First-principles data

Compound  Symmetry  Functional  Remark  Result
CrIrGa2  Fm-3m, No. 225  DFT-r2SCAN  -  modulus of the Cr atomic spin moment with SO coupling 3.22 μB; net spin moment with SOC 3.29 μB per formula unit
CaHg2Cl6  P-1, No. 2  r2SCAN+rVV10 shifted to the HSE06 gap  -  refractive index n at 35° from [010] (λ = 589 nm) 1.81; principal index of refraction at λ = 589 nm with vibration direction 37° from c 1.85; refractive index for 589 nm light polarised at an angle of 45° to the a-axis 2.02
KAuCO3  Ibca, No. 73  r2SCAN shifted to the HSE06 gap  -  static index of refraction (electronic only) 1.98; high-frequency relative permittivity 3.93; refractive index at 589 nm 2.07; long-wavelength refractive-index anisotropy 0.122; refractive-index anisotropy at 589 nm 0.198; Abbe number 15
Gd2RuPt  P4/mmm, No. 123  DFT-r2SCAN  -  saturation magnetisation μ_0M_s 1.96 T; degree of spin polarisation at the Fermi energy 0.0 %
Sr2MnGaO5  Fmmm, No. 69  r2SCAN+U  -  Mn quadrupolar coupling magnitude 9.95 MHz; highest pure quadrupole resonance frequency of manganese 2.79 MHz; EFG tensor eigenvalue Vzz for Ga -9.84 ×10²¹ V/m²; asymmetry parameter of the electric field gradient at Ga 0.62; Ga quadrupolar coupling magnitude 40.7 MHz; highest pure quadrupole resonance frequency of gallium 21.6 MHz
YNi2CuGa4  R-3m  DFT-r2SCAN  -  NN Ni–Ga separation 2.46 Å; NN Cu–Ga separation 2.48 Å; NN Y–Ga separation 2.95 Å
Y2Pd4AlSn  P-3m1, No. 164  DFT-r2SCAN  -  calculated E_gap with SO coupling 0.00 eV
MgRh2CuB  P4/mmm, No. 123  DFT-r2SCAN  -  450 nm reflectance 52 %; 550 nm reflectance 49 %; 633 nm reflectance 54 %; 650 nm reflectance 54 %
BaAu4In6  P-6m2, No. 187  DFT-r2SCAN  -  ε2 at 0.5 eV excluding the intraband (Drude) term 183; ε2 at 0.75 eV excluding the intraband (Drude) term 88; ε2 at 1 eV excluding the intraband (Drude) term 59; ε2 at 1.25 eV excluding the intraband (Drude) term 43; ε2 at 1.5 eV excluding the intraband (Drude) term 27; ε2 at 2 eV excluding the intraband (Drude) term 19
ZnSeO3  Pbca  DFT-r2SCAN  -  calculated direct band gap deformation potential ∂Eg,dir/∂ln V -1.66 eV; bulk modulus B 45.7 GPa
In2CrF6  P-1  r2SCAN+U  -  C24 -2.2 GPa; C25 -9.7 GPa; C26 -4.6 GPa; C34 4.8 GPa; C35 1.3 GPa; C36 -2.7 GPa
PS  P21/c  r2SCAN+rVV10  -  NN P–S separation 2.11 Å
Rb2Sc2Sb2S  I4/mmm, No. 139  r2SCAN+rVV10  -  3d-projected local density of states at the Fermi level per eV per scandium atom 0.12; 5s-projected local density of states at the Fermi level per eV per antimony atom 0.006; 5p-projected local density of states at the Fermi level per eV per antimony atom 0.49; 3p-projected local density of states at the Fermi level per eV per sulfur atom 0.064
Tl2PbInBr6  R3  r2SCAN+rVV10  -  formation energy from the elements -0.90 eV atom⁻¹
TlYbI3  Cmcm, No. 63  r2SCAN+rVV10  -  EFG tensor eigenvalue Vzz for Tl 5.32 ×10²¹ V/m²; asymmetry parameter of the electric field gradient at Tl 0.05
CeSeF  P4/nmm, No. 129  r2SCAN shifted to the HSE06 gap  -  calculated absorption onset relative to the band gap 0.03 eV; lowest photon energy with direct absorption coefficient α_dir ≥ 10 μm⁻¹ 3.59 eV; direct optical absorption coefficient α at λ = 589 nm 2.5 per μm; limiting efficiency of a 0.5-micrometre-thick solar cell based on the direct absorption spectrum 21.2 %
Cs2CrSe3  Cmcm  r2SCAN+rVV10  -  bare plasma frequency ωpl 1.01 eV; root mean square (RMS) electron velocity on the Fermi surface 1.79 ×10⁵ m/s; bulk resistivity × electron mean free path 94.9 ×10⁻¹⁶ Ω m²; smallest principal plasma frequency 0.49 eV; largest principal plasma frequency 1.56 eV; product of bulk resistivity and mean free path (ρ0λ) along the optimal axis 43.3 ×10⁻¹⁶ Ω m²
SrRhPd2B  P4/mmm, No. 123  DFT-r2SCAN  -  average partial charge on strontium by Bader partitioning 1.32 e; average partial charge on rhodium by Bader partitioning -0.48 e; average partial charge on palladium by Bader partitioning -0.39 e; average partial charge on boron by Bader partitioning -0.06 e
Y5Al2As  I4/mcm  DFT-r2SCAN  -  As 4p electron count per atom (filled states) 3.9; EF-referenced center of mass of the occupied As 4p partial DOS -3.26 eV
NiAlTe  R3m, No. 160  r2SCAN+rVV10  -  450 nm reflectance 40 %; 550 nm reflectance 39 %; 633 nm reflectance 45 %; 650 nm reflectance 46 %
YScSe3  R3, No. 146  r2SCAN+rVV10  -  NN Sc–Se separation 2.68 Å; NN Y–Se separation 2.80 Å
KUO3I  P2_1/m, No. 11  DFT-r2SCAN  -  energy separation ΔE to the next valence band 0.00 eV
ZnNiSi2O6  C2/c, No. 15  DFT-HSE06  -  calculated electronic band gap 5.29 eV
Ba3Bi2  R-3c  r2SCAN+rVV10  -  me* (∥ ab) 0.25 m₀; electron effective mass along the c axis 0.16 m₀
Ba2NiSbO6  Fm-3m  r2SCAN+U  -  modulus of the Ni atomic spin moment with SO coupling 1.53 μB; net spin moment with SOC 1.00 μB per formula unit
C15 GdPt2  -  DFT-r2SCAN  metallic, and in good metals electrons carry most of the heat  electronic thermal conductivity at 300 K from the Wiedemann–Franz law (PBEsol) 19 W m-1 K-1; ratio of bulk modulus to shear modulus 2.25; compressional wave velocity 4.16 km s⁻¹; shear-wave speed cs 2.20 km s⁻¹; mean sound velocity vm 2.46 km s⁻¹; TD 275 K; minimum lattice thermal conductivity κ_min 0.67 W m-1 K-1
SrCa5Ga6  Cmmm  DFT-r2SCAN  -  (ρλ)_max (worst transport axis) 24.3 ×10⁻¹⁶ Ω m²
Ni2RhSe4  Imma, No. 74  DFT-r2SCAN  -  local magnetic moment on Rh 0.05 μB
BaReH9  P6_3/mmc, No. 194  DFT-r2SCAN  -  me* 1.50 m₀
FeIr3  Cmmm, No. 65  DFT-r2SCAN  -  volume scaling exponent of the magnetic moment 0.63; bulk modulus B 310 GPa
Ba3Nb2O5S2  I4/mmm, No. 139  DFT-r2SCAN  -  real part ε1 of the complex permittivity for 633 nm light 2.0; ε2 at 633 nm 0.29
LaRuGe2  Pnma, No. 62  DFT-r2SCAN  -  mean La Bader volume 21.9 Å^3; mean Ru Bader volume 19.5 Å^3; mean Ge Bader volume 20.4 Å^3